Computed values

MnPt₂Zn₂Al₂(01-15) surface (No. 166) by r²SCAN (remark: on (01−15), nearest to Pt) => r2SCAN E_act for surface dissociation of H₂ (gas-phase initial state) 0.09 eV
Pr₂Co₃Ge₅(010) surface (No. 72) by r²SCAN (remark: on (010), nearest to Co) => r2SCAN E_act for surface dissociation of H₂ (gas-phase initial state) 0.59 eV, final-state energy for H₂ dissociation onto adjacent sites (r2SCAN) -0.05 eV
Hf4TlGaPbN2 (P3m1), (0001) surface by r²SCAN (remark: on the Tl side of (0001), next to Tl) => r2SCAN E_act for surface dissociation of H₂ (gas-phase initial state) 1.5 eV, final-state energy for H₂ dissociation onto adjacent sites (r2SCAN) 0.98 eV, H₂ dissociation TS energy (r2SCAN) 1.50 eV
ThZnSi₂(0001) surface (No. 164) by r²SCAN (remark: on (0001), next to Si and Zn) => r2SCAN E_act for surface dissociation of H₂ (gas-phase initial state) 0.97 eV, H₂ dissociation TS energy (r2SCAN) 0.97 eV, final-state energy for H₂ dissociation onto adjacent sites (r2SCAN) 0.66 eV
Pd₂Ta₅Mo₂N₆(0001) surface (No. 194) by r²SCAN (remark: on (0001), with the saddle 0.11 eV below the gas) => r2SCAN E_act for surface dissociation of H₂ (gas-phase initial state) 0 eV
ScSn(010) surface (No. 63) by r²SCAN (remark: on (010), next to Sc) => r2SCAN E_act for surface dissociation of H₂ (gas-phase initial state) 0.58 eV, r2SCAN E_act for H₂_ads dissociation 0.83 eV, H₂ dissociation TS energy (r2SCAN) 0.58 eV
Th2CN (R-3m), (10-14) surface by r²SCAN (remark: on (10−14), next to Th) => r2SCAN E_act for surface dissociation of H₂ (gas-phase initial state) 0.03 eV, r2SCAN E_act for H₂_ads dissociation 0.19 eV, H₂ dissociation TS energy (r2SCAN) 0.03 eV
Ru5Pd2 (R-3m), (0001) surface by r²SCAN (remark: on (0001), next to Pd) => r2SCAN E_act for surface dissociation of H₂ (gas-phase initial state) 0.08 eV, H₂ dissociation TS energy (r2SCAN) 0.08 eV, final-state energy for H₂ dissociation onto adjacent sites (r2SCAN) -0.61 eV
MgRuGa₂(011) surface (No. 14) by r²SCAN (remark: on (011), nearest to Ru) => r2SCAN E_act for surface dissociation of H₂ (gas-phase initial state) 0.13 eV, H₂ dissociation TS energy (r2SCAN) 0.13 eV, final-state energy for H₂ dissociation onto adjacent sites (r2SCAN) -1.29 eV
Zr₅Hg₄C₂N₂(0001) surface (No. 166) by r²SCAN (remark: on (0001), next to Hg) => r2SCAN E_act for surface dissociation of H₂ (gas-phase initial state) 1.59 eV, final-state energy for H₂ dissociation onto adjacent sites (r2SCAN) 1.16 eV, H₂ dissociation TS energy (r2SCAN) 1.59 eV
RhTi3Se6 (R-3), (0001) surface by r²SCAN (remark: on (0001), with the saddle 0.08 eV below the gas) => r2SCAN E_act for surface dissociation of H₂ (gas-phase initial state) 0 eV
MgTaN₂(001) surface (No. 141) by r²SCAN (remark: on (001), next to N and Ta) => r2SCAN E_act for surface dissociation of H₂ (gas-phase initial state) 0.39 eV, r2SCAN E_act for H₂_ads dissociation 0.52 eV, H₂ dissociation TS energy (r2SCAN) 0.39 eV, final-state energy for H₂ dissociation onto adjacent sites (r2SCAN) -0.17 eV
Hf4C3Bi2 (R-3m), (0001) surface by r²SCAN (remark: on (0001), next to Bi) => r2SCAN E_act for surface dissociation of H₂ (gas-phase initial state) 3.28 eV, H₂ dissociation TS energy (r2SCAN) 3.28 eV, final-state energy for H₂ dissociation onto adjacent sites (r2SCAN) 3.28 eV
Hf4TlC3Bi (P21/m), (001) surface by r²SCAN (remark: on (001), next to Tl) => r2SCAN E_act for surface dissociation of H₂ (gas-phase initial state) 0.73 eV, H₂ dissociation TS energy (r2SCAN) 0.73 eV, final-state energy for H₂ dissociation onto adjacent sites (r2SCAN) 0.02 eV
Zr₄Tl₂C₃(0001) surface (No. 164) by r²SCAN (remark: on (0001), next to Tl) => r2SCAN E_act for surface dissociation of H₂ (gas-phase initial state) 1.18 eV, H₂ dissociation TS energy (r2SCAN) 1.18 eV, final-state energy for H₂ dissociation onto adjacent sites (r2SCAN) 0.48 eV
ZrAl₂Si(001) surface (No. 51) by r²SCAN (remark: on (001), nearest to Al) => r2SCAN E_act for surface dissociation of H₂ (gas-phase initial state) 0.85 eV, H₂ dissociation TS energy (r2SCAN) 0.85 eV
orthorhombic magnesium silicon nitride(100) surface by the study of a molecule's splitting in DFT (r²SCAN, on a path from the gas that only a learned potential relaxed) (remark: on (100)) => r2SCAN E_act for surface dissociation of H₂ (gas-phase initial state) 0 eV
Y₅Tl₂B₈(0001) surface (No. 166) by r²SCAN (remark: on the Y side of (0001), nearest to Y) => r2SCAN E_act for surface dissociation of H₂ (gas-phase initial state) 0.17 eV, H₂ dissociation TS energy (r2SCAN) 0.17 eV
Th5Be4Ga2Ge2Si3 (P-6m2), (0001) surface by r²SCAN (remark: on (0001), next to Ga and Ge) => r2SCAN E_act for surface dissociation of H₂ (gas-phase initial state) 1.45 eV, H₂ dissociation TS energy (r2SCAN) 1.45 eV
YbPtGaAl(001) surface (No. 62) by the study of a molecule's splitting in DFT (r²SCAN, on a path from the gas that only a learned potential relaxed) (remark: on (001)) => r2SCAN E_act for surface dissociation of H₂ (gas-phase initial state) 0 eV
Mg2NiZn3 (R-3m), (10-11) surface by r²SCAN (remark: on the NiZn2 side of (10−11), nearest to Ni) => r2SCAN E_act for surface dissociation of H₂ (gas-phase initial state) 0.08 eV
Rh₂SnTe(100) surface (No. 14) by r²SCAN (remark: on the second side of (100), nearest to Rh) => r2SCAN E_act for surface dissociation of H₂ (gas-phase initial state) 0.02 eV
AlZr2SiSe2 (P-4m2), (001) surface by r²SCAN (remark: on (001), nearest to Se and Zr) => r2SCAN E_act for surface dissociation of H₂ (gas-phase initial state) 1.94 eV, H₂ dissociation TS energy (r2SCAN) 1.94 eV, final-state energy for H₂ dissociation onto adjacent sites (r2SCAN) 1.67 eV